Simulation summary

Al3AsSe3 [Cm] by r²SCAN+rVV10 and r²SCAN (remark: signs depend on the cell's orientation) → piezoelectric stress coefficient e31 0.07 C/m², piezoelectric stress coefficient e32 0.05 C/m², piezoelectric stress coefficient e33 0.05 C/m², piezoelectric stress coefficient e35 -0.06 C/m²
cerium niobate (CeNbO4) [C2/c] by r²SCAN+U → mean on-site interatomic force constant (IFC) for Ce 181 N/m, mean on-site interatomic force constant (IFC) for Nb 600 N/m, mean on-site interatomic force constant (IFC) for O 199 N/m
ZrP2S7 [Fddd], at 300 K by r²SCAN+rVV10 → κL 2.0 W/mK, lattice thermal conductivity without isotope scattering 2.1 W/mK, lattice contribution to the thermal conductivity with 100 nm grains 1.3 W/mK, phonon thermal diffusivity Dph 1.4 mm²/s, volumetric heat capacity at constant volume 1.45 MJ/(m³ K), heat-capacity-weighted mean anharmonic linewidth relative to frequency (%) 1.3
NdTeCl [P4/nmm] by hybrid DFT (HSE06) → intrinsic carrier concentration at 600 K 2.3e+15 per cm³, intrinsic carrier concentration at 900 K 1.2e+17 per cm³
AgInZrS4 [Imma], p-type transport by HSE06 + SOC → thermopower at 900 K for a doping level of 1e+18 cm⁻³ 771 μV/K, thermopower at 900 K for a doping level of 1e+19 cm⁻³ 574 μV/K, thermopower at 900 K for a doping level of 1e+20 cm⁻³ 376 μV/K, thermopower at 900 K for a doping level of 1e+21 cm⁻³ 184 μV/K
PtSnSi [R-3m] by PBEsol + SOC → free-carrier plasma frequency 6.5 eV, root mean square electron velocity on the Fermi surface 0.91 ×10⁶ m/s, N(EF) for both spins 0.38 per eV per atom, electron–phonon coupling constant λ 0.67, transport e-ph coupling strength (λtr) 0.68, median phonon energy weighted by α_tr²F(ω)/ω 8.1 meV
orthorhombic lead antimonate [Ima2] by DFT (r2SCAN) → largest electro-optic tensor element rij 2.14 pm/V, largest product of the cubed refractive index and the Pockels coefficient 24.1 pm/V, maximum n³r/ε with ε along the applied field 1.07 pm/V
La2ZnSnS5 [Cmc21], electrons in the conduction band by r²SCAN + SOC (remark: The undoped crystal's own electrons and holes change the coefficient by 10 μV/K or more up to 10¹⁹ per cm³ at 900 K, and the second set's often at heavier doping and lower temperature too. Those values hang on the gap, and on giving electrons and holes the same relaxation time. r2SCAN usually makes a gap too narrow. HSE06 gives these bands a gap of 1.09 eV) → thermopower at 600 K for a doping level of 1e+18 cm⁻³ -592 μV/K, thermopower at 600 K for a doping level of 1e+19 cm⁻³ -400 μV/K, thermopower at 600 K for a doping level of 1e+20 cm⁻³ -208 μV/K, thermopower at 600 K for a doping level of 1e+21 cm⁻³ -48 μV/K
BaSi7N10 [Pc] by DFT (r2SCAN) → F_vib including zero-point energy at 50 K 108 meV atom⁻¹, F_vib including zero-point energy at 100 K 107 meV atom⁻¹, F_vib including zero-point energy at 200 K 102 meV atom⁻¹, F_vib including zero-point energy at 298 K 92 meV atom⁻¹, F_vib including zero-point energy at 600 K 35 meV atom⁻¹, F_vib including zero-point energy at 1000 K -91 meV atom⁻¹
LaMgPd [P-62m] by DFT (r2SCAN) → a-axis plasma energy 2.8 eV, plasma energy along the c axis 3.6 eV
AgVOF4 [P21/c] by DFT (r2SCAN) → upper limit of the phonon spectrum 1010 cm^-1, ωLO,max at Γ 1010 cm^-1, DOS-weighted average phonon frequency ωav 301 cm^-1, Debye temperature ΘD based on the mean phonon frequency ⟨ω⟩ 577 K, largest gap in the vibrational density of states (VDOS) 259 cm^-1, zero-point energy (ZPE) 55.9 meV atom⁻¹
FeB-type thorium monosilicide by DFT (r2SCAN) → superconducting gap parameter Δ 0.12 meV, relative width of the superconducting gap distribution 120 %, London length λL 85 nm, coherence length in the superconducting state 450 nm, renormalized Sommerfeld coefficient γ0(1 + λep) 3.6 mJ/(K² mol of formula units), N(EF) for both spins 0.52 per eV per atom
NdAsO4 [I41/a] by DFT (r2SCAN) (remark: 4f levels left out) → energy above hull (E_hull) 0.0 meV atom⁻¹, D_calc 6.16 g/cm^3
Ag3ReCl8 [C222] by r²SCAN+rVV10 → saturation magnetic polarisation Js 0.092 T, P(EF) 66 %
HgInAsSe [R3m], 300 K by r²SCAN+rVV10 → percentage ratio of third-order to harmonic forces under classical thermal sampling 22, percent 4-phonon contribution to τ⁻¹ of heat-carrying phonons 38, coherences' conductivity κC as a percentage of total lattice thermal conductivity 4
MgMn2O4 [Imma] by r²SCAN+U → upper limit of the phonon spectrum 738 cm^-1, ωLO,max at Γ 738 cm^-1, DOS-weighted average phonon frequency ωav 390 cm^-1, Debye temperature ΘD based on the mean phonon frequency ⟨ω⟩ 748 K, largest gap in the vibrational density of states (VDOS) 0 cm^-1, zero-point energy (ZPE) 72.5 meV atom⁻¹
calcium pyrotantalate (Ca2Ta2O7) [Fd-3m], electrons in the conduction band by HSE06 + SOC → maximum PF/τ at 300 K 9.1 ×10¹⁰ W/(m K² s), maximum PF/τ at 600 K 20 ×10¹⁰ W/(m K² s), maximum PF/τ at 900 K 24 ×10¹⁰ W/(m K² s)
Mg6HfS8 [Fm-3m], electrons in the conduction band by r²SCAN + SOC → thermopower at 900 K for a doping level of 1e+18 cm⁻³ -760 μV/K, thermopower at 900 K for a doping level of 1e+19 cm⁻³ -562 μV/K, thermopower at 900 K for a doping level of 1e+20 cm⁻³ -363 μV/K, thermopower at 900 K for a doping level of 1e+21 cm⁻³ -166 μV/K
SrMn(SO4)2 [R-3], at 300 K by r²SCAN+U → ω at 50% κph accumulation (100 nm grains) 70 cm^-1, ω at 90% κph accumulation (100 nm grains) 185 cm^-1
Ni3Te2 [P21/m] by DFT (r2SCAN) → N(EF) with SOC 0.75 per eV per atom
Mg(H2PO4)2·4H2O [P-1] by r²SCAN+rVV10 → enthalpy of formation -1.61 eV/atom
β-Zn2P2O7 [C2/m], electrons by r²SCAN + SOC → thermopower at 600 K for a doping level of 1e+18 cm⁻³ -476 μV/K, thermopower at 600 K for a doping level of 1e+19 cm⁻³ -281 μV/K, thermopower at 600 K for a doping level of 1e+20 cm⁻³ -112 μV/K
VW3Se8 [P-6m2] by r²SCAN+rVV10 → centroid of the V-projected phonon DOS 259 cm^-1, centroid of the W-projected phonon DOS 165 cm^-1, centroid of the Se-projected phonon DOS 192 cm^-1
BaCaSi [P4/nmm], p-type transport by HSE06 + SOC → thermopower at 900 K for a doping level of 1e+18 cm⁻³ -177 μV/K, thermopower at 900 K for a doping level of 1e+19 cm⁻³ 32 μV/K, thermopower at 900 K for a doping level of 1e+20 cm⁻³ 340 μV/K, thermopower at 900 K for a doping level of 1e+21 cm⁻³ 181 μV/K
cadmium chloride (CdCl2) [R-3m], p-type transport by HSE06 + SOC → maximum PF/τ at 300 K 62 ×10¹⁰ W/(m K² s), maximum PF/τ at 600 K 94 ×10¹⁰ W/(m K² s), maximum PF/τ at 900 K 100 ×10¹⁰ W/(m K² s)
palmierite-type barium orthovanadate, 300 K by DFT (r2SCAN) → frequency below which phonons contribute 50% of κL 66 cm^-1, frequency below which phonons contribute 90% of κL 363 cm^-1
WMoSeS3 [P-6m2] by r²SCAN and r²SCAN+rVV10 → largest ωLO among the polar modes 468 cm^-1
C10H12O14Y2 [P-1] by r²SCAN+rVV10 → F_vib including zero-point energy at 50 K 178 meV atom⁻¹, F_vib including zero-point energy at 100 K 177 meV atom⁻¹, F_vib including zero-point energy at 200 K 170 meV atom⁻¹, F_vib including zero-point energy at 298 K 160 meV atom⁻¹, F_vib including zero-point energy at 600 K 103 meV atom⁻¹, F_vib including zero-point energy at 1000 K -13 meV atom⁻¹
Tl3FeCl5 [I422] by r²SCAN+U+rVV10 → energy above hull (E_hull) 27 meV atom⁻¹, D_calc 5.69 g/cm^3, spin-orbit-corrected formation energy per atom -1.110 eV/atom
PtIn6Ga2O8 [Fm-3m] by DFT (r2SCAN) → electron-phonon contribution to the band gap temperature coefficient at 300 K (fixed lattice) -0.61 meV/K, zero-point vibrational correction to the bandgap without lattice expansion -300 meV, electron-phonon renormalization of the band gap at 300 K (fixed lattice) -429 meV
AgBiP2Se6 [R-3] by r²SCAN and r²SCAN+rVV10 → static εr 19.1
Cu2WTe4 [I-42m] by r²SCAN + SOC (remark: The undoped crystal's own electrons and holes change the coefficient by 10 μV/K or more up to 10¹⁸ per cm³ at 600 K and up to 10¹⁹ at 900 K, and the second set's often at heavier doping and lower temperature too. Those values hang on the gap, and on giving electrons and holes the same relaxation time. r2SCAN usually makes a gap too narrow. HSE06 gives these bands a gap of 0.95 eV) → electrical conductivity per relaxation time σ/τ of the undoped material at 300 K 8.1e-06 ×10¹⁸ per Ω m s, electrical conductivity per relaxation time σ/τ of the undoped material at 600 K 0.014 ×10¹⁸ per Ω m s, electrical conductivity per relaxation time σ/τ of the undoped material at 900 K 0.22 ×10¹⁸ per Ω m s